compound; space group; case; functional; surface energy [J/m²]
Ba3Bi2O6(100) slab; I4/mmm; Ba3Bi2O6-terminated, with Ba3Bi2O6 beneath; r²SCAN; 0.34